Formula	Space group	Case	Theory	Remark	Result
Hf2ZrSnO8	Fmm2	neutral Zr-on-Hf antisite, 24-atom cell	DFT (LDA)	-	computed widest gap near the Fermi level 3.664 eV; computed gap between filled and empty levels 3.664 eV
rock-salt YN	Fm-3m	-	DFT (PBE)	doubtful: the gap is so narrow that the bands may be inverted	hole mass (harmonic mean over directions) 0.376 m_e
tetragonal Sn₄SiC₄Ge	I4̄	-	PBE+D3	doubtful: it includes the strain energy of another functional's geometry	energy of mixing from Si5C4Ge and Sn5C4Ge in the I-4 structure 22.70 meV/atom
Ta3NbO10	Pm	-	vdW-DF-cx	-	computed widest gap near the Fermi level 1.873 eV; computed gap between filled and empty levels 1.873 eV